The reaction Hf-N + H2 → Hf-H + H-N of one molecule with one Hf-N bond in Hf2Si2O5N2 glass (at one 2.05 Å bond picked for a low transition state, with the attacked Hf bonded to 4 O and 1 N, and the leaving N to 1 Si and 2 Hf at angles of 99° and 122° to the bond, at the transition state) was studied in r2SCAN+rVV10 (remark: a learned potential made the glass; the attacked bond doesn't fully break), where its Bader charge of the attacked Hf equals 2.56 e, its Bader charge of the leaving N equals -1.87 e, its Bader charge of the molecule's attacking H equals -0.36 e and its Bader charge of the transferred H equals 0.30 e.